HSEsol+SOC predicts that CaPt2Y [P4/mmm] has a calculated band gap of 0.00 eV. DFT-r2SCAN gives Ga5Pd [P-62m] a density of 7.577 g/cm³, a mean distance to the nearest neighbour of 2.800 Å, a lattice constant a of 4.997 Å, a lattice constant c of 4.612 Å and a mean distance from the Ga site to its 12 nearest neighbours of 2.870 Å. DFT-PBEsol gives Cd2HgSTe2 [Cm] (remark: doubtful: the gap is so narrow that the bands may be crossed or inverted) a calculated band gap of 0.04 eV. AM05+U gives Bi2O8SbV [I-4] (external pressure of 20 GPa) a volume of 11.7 Å³/atom. SOGGA predicts that BiSb3 [R-3m] (remark: without LO-TO splitting) has a highest zone-center phonon frequency of 133 cm-1. LDA+U predicts that BeTe3Zn2 [P3m1] (external pressure of 1 GPa) has a lowest optical phonon at the zone centre (negative if imaginary) of 39.53 cm⁻¹. DFT-HSE06 predicts that InWZr2 [P4/mmm] has a bulk modulus of 132 GPa. DFT-PBEsol predicts that Mg4ScSr [F-43m] ([110] axis strained uniaxially by +1.6%) has a volume of 26.5 Å³/atom.